Computed values

When an O atom (bonded to 1 Ga and 3 Zn at 1.84 to 2.09 Å) (the lower in coupling of 2 such) in amorphous Ga-Zn oxide (Ga:Zn = 1:2) (defect-free, quenched sample 3) is calculated with r²SCAN with semicore states (remark: such values missed their lab check; a learned potential made the glass; the sign means little, as η is near 1), the C_Q(¹⁷O) is 2.14 MHz. When a C atom (in C5H7O2; bonded to 3 H and C; one of 2 alike) of the adsorbed product of the step Cu(acac)2 → Cu(acac)* + acac* on bare Ir(111) (coverage 0.98 per nm²) is calculated with PBEsol ΔSCF on r²SCAN+rVV10 geometries (remark: not checked against measurements; the product may have lower forms), the work-function-corrected C 1s binding energy shift vs. C with 4 bonded H neighbours in CH4 vapour (Φ of the adsorbate-free surface added) is -0.46 eV. When an Co atom dissolved interstitially in amorphous Ge2As3Se5 (charge +1, mean over cells) is calculated with r2SCAN (remark: not checked against measurements; a learned potential made the glass; the guest binds to a flaw of the glass in some cells), the overall barrier to travel 10 Å from the most stable position is 1.17 eV. We ran HSE06 on r²SCAN geometries on an O atom (bonded to 3 Ga; 3.36 Å from the defect) at interstitial H (charge +1; as a hydroxyl; nearest metals Ga at 2.3 Å, Ga at 2.5 Å, Ga at 2.5 Å, Ga at 2.9 Å and Zn at 3.0 Å) in amorphous In-Ga-Zn oxide (In:Ga:Zn = 2:3:1) (remark: such values missed their lab check; a learned potential made the glass; includes a lasting rearrangement of the glass) and found that its C_Q(¹⁷O) is 4.42 MHz.